Calculations on Pt thermal ALD on the Pt(111) surface with Pt(acac)2 as the precursor and Al(CH3)3 as the co-reactant (doses: 10 Pa for 2 s then 100 Pa for 10 s, with 5 s purges, acac: acetylacetonate) with a mean-field microkinetic model on rev-vdW-DF2 (worse than guessing on published processes) (remark: this model missed its lab check; the model has no sink for the precursor's carbon, so any that stays limits growth; saturation is unsure, as dense layers rebuild the surface; no growth of Pt, with solid C favoured; that may be false, as this functional puts deposition too far uphill) yield a net Pt growth per cycle (100 °C) of 0.00 atoms/nm².